Simulation summary

Compound & Space group & Case & Method & Remark & Electron effective mass [m_e] \\
\hline
CsNa2Bi & Fm-3m & on the lattice of CsNa2Sb & r²SCAN & - & 0.08 \\
monoclinic YScO$_4$ & Cm & - & rSCAN & - & 1.58 \\
monoclinic Zn$_8$S$_6$TeSe & Pm & - & r²SCAN & - & 0.18 \\
rhombohedral InSnPS$_6$ & R3 & - & GGA-PBEsol & - & 0.18 \\
monoclinic ZnInSiN$_3$ & Cc & - & GGA-PBEsol & - & 0.23 \\
tetragonal YTaN$_2$O & P4mm & under an applied pressure of 2.5 GPa & GGA-PBEsol & - & 0.21 \\
trigonal MgCd$_2$Zn$_3$S$_6$ & P3m1 & - & r²SCAN & - & 0.20 \\
monoclinic TiSi$_3$O$_8$ & P2/m & - & optB88-vdW & - & 1.12 \\
CO & Pnma & at 2 GPa & rev-vdW-DF2 & - & 1.13 \\
cubic Cs$_2$RbLaF$_6$ & Fm$\bar{3}$m & - & GGA-PBEsol & - & 0.49 \\
triclinic BiSe$_2$ (bismuth diselenide) & P$\bar{1}$ & under an applied pressure of 1 GPa & rVV10 & doubtful: the gap is so narrow that the bands may be inverted & 0.11 \\
Na4Li4HfZrO8 & P-1 & - & r²SCAN & - & 0.63 \\